Within optB88-vdW, PbSn₄Se₅ (space group No. 139) is found to have an atomic volume of 29 A^3/atom. Within SevenNet-0 (machine-learned potential), chalcopyrite MgSiAs₂ is found to have a bulk modulus B_0 of 59 GPa. ordered CdS₀.₂Se₀.₈ (space group No. 160) (biaxially strained by +2% in the (001) plane) was studied in PBEsol, where its atomic volume equals 28 A^3/atom. Cu₂SbBr (space group No. 156) (under 2 GPa) was studied in PBE+D3(BJ), where its DOS near E_F (about ±0.4 eV) equals 0.385 states/eV per atom.